With GGA-PBEsol, we obtain for the band of the symmetric C-H stretch of CH3 bonded to Hf (one mode per cell) at the reacting site after the step O-H* + Hf(MeCp)2Me(OMe) → O-Hf(MeCp)2Me* + MeOH on α-cristobalite SiO2(101) with 4.9 single silanols per nm² (1.6 nm² cell) (remark: such values missed their lab check in r2SCAN+rVV10; the product may have lower forms) a band position (harmonic approximation) of 2908 cm⁻¹.
Calculations on chromium diffusing interstitially in theta-aluminium oxide (path: the lowest for long-range travel along one line, charge 0) with r²SCAN (remark: not checked against measurements) yield a migration barrier of 0.09 eV.